Computed values

| compound | space group | theory | remark | E_f [eV/atom] | experiment |
|---|---|---|---|---|---|
| Cd₃In₂GeO₈ | Cm, No. 8 | MACE-MPA-0 (machine-learned potential) | - | -1.48 | - |
| Ag2HBr | P4/nmm | PET-MAD-S 1.6 (machine-learned potential) | doubtful: it relaxed to a cell whose proportions differ from the given one's by over 8% | -0.06 | - |
| cubic perovskite CaTiO₃ | - | DFT (PBE) | - | -3.08 | CaTiO3 (perovskite, Pnma): formation enthalpy = -1661 kJ/mol (298.15 K) |
| Mn₂Co₄SnSb | R3̄m, No. 166 | DFT (PBE) | doubtful: it includes the strain energy of another functional's geometry | 0.00 | - |
| Mg₇HgSe₆Te₂ | Amm2, No. 38 | PET-OMat-S (machine-learned potential) | - | -1.01 | - |
| In₄NPAs₂ | P4̄2m, No. 111 | optB88-vdW | doubtful: it includes the strain energy of another functional's geometry | -0.04 | - |
| Ir₂Se₃Te | P3m1, No. 156 | PET-OMAD-S (machine-learned potential) | doubtful: it includes the strain energy of another functional's geometry | 0.05 | - |
| Ag5FBr4 | I4/mmm | DFT (PBE) | - | -0.52 | - |